LDA run on cobalt nickel germanide CoNi2Ge [P4/mmm] finished: uniaxial magnetocrystalline anisotropy constant K_u (positive for easy axis) = 0.423 MJ/m³, orbital contribution to the magnetic moment of the most magnetic element = 0.026 μ_B, Poisson's ratio (Hill) = 0.300, speed of sound (longitudinal, polycrystalline) = 6.337 km s⁻¹, transverse sound velocity v_t of the polycrystalline aggregate = 3.389 km s⁻¹, Debye temperature Θ_D from the average sound velocity = 513.8 K
PBEsol run on intermetallic CoNiAl [I4mm] finished: uniaxial magnetocrystalline anisotropy constant K_u (positive for easy axis) = -1.112 MJ/m³, orbital contribution to the magnetic moment of the most magnetic element = 0.028 μ_B, Poisson's ratio (Hill) = 0.343, speed of sound (longitudinal, polycrystalline) = 6.162 km s⁻¹, transverse sound velocity v_t of the polycrystalline aggregate = 3.010 km s⁻¹, Debye temperature Θ_D from the average sound velocity = 450.6 K